DFT results

[a learned potential, quasi-harmonic to first order, on a structure that the potential relaxed and DFT didn't] Pt5HgP (P4/mmm): αc (300 K, MLIP) = 9.9 ppm/°C
[Boltzmann equation in r²SCAN] La6WO12 (R-3, No. 148): proportion of κL due to wave-like phonon tunnelling at 300 K (Boltzmann equation, r2SCAN) = 12.09 %, r2SCAN anisotropy ratio (max/min) of the lattice thermal conductivity κL at 300 K = 1.23, minimum over directions of the r2SCAN lattice thermal conductivity (LTC) at 300 K = 3.25 W m⁻¹ K⁻¹, r2SCAN average phonon linewidth-to-frequency ratio at 300 K = 2.8 %, directionally averaged lattice thermal conductivity κL at 300 K from the r2SCAN phonon BTE = 3.50 W m⁻¹ K⁻¹
[r²SCAN+U] GdNiO2 (100) surface (C2/m, No. 12): E_vac − E_VBM = 3.42 eV
[r²SCAN+rVV10, from the optical spectrum] HgSn2Bi2 (I4/mmm): conduction-electron plasma energy = 4.13 eV
[r2SCAN] Nb2Pd8Pt (C2/m): V/N = 15.3 Å³ per atom
[r2SCAN] Sr2ZnS3 (Pnma, No. 62): calculated smallest direct gap = 2.80 eV
[r2SCAN] wurtzite-derived ZnSiN2: V/N = 10.3 Å³ per atom
[r2SCAN] Pd3Pt2 (I4/mmm): calculated density = 15.61 g/cm³, formation energy ΔEcp relative to the most competing phases = 10 meV/atom, atomization energy per atom = 4.74 eV atom⁻¹, D(EF) = 1.54 per eV per atom
[r²SCAN+rVV10] Hf2TiO6 (010) surface (Pbcn, No. 60): surface energy = 1.51 J/m²
[the Boltzmann equation for a metal (on r²SCAN's electron-phonon coupling, with PBEsol's spin-orbit correction)] Ta6O (C2/m): electron λ_mfp (300 K, r2SCAN, any SOC correction applied) = 6.5 nm, intrinsic (phonon-limited) resistivity ρ at 300 K = 25.32 μΩ cm, line resistivity at 8 nm linewidth and 300 K (square cross-section, r2SCAN with any spin-orbit coupling correction) = 46.5 μΩ cm, r2SCAN Drude scattering time τ of electrons at 300 K, including any SOC correction = 12.4 fs, resistivity anisotropy ρ_max/ρ_min (r2SCAN, with any spin-orbit correction) = 2.65, ρph(300 K) along the best-conducting direction (r2SCAN, SOC-corrected where applicable) = 17.75 μΩ cm
[r2SCAN] AgAsO3 (11-26) surface (R-3, No. 148): surface energy = 0.53 J/m²
[r²SCAN+U] Ca2CoTaO6 (P2_1/m, No. 11): r2SCAN+U BTE phonon MFP at 50% thermal conductivity accumulation at 300 K = 24.6 nm, Γ_4ph/Γ_total of heat-carrying phonons at 300 K (r2SCAN+U, BTE) = 6.6 %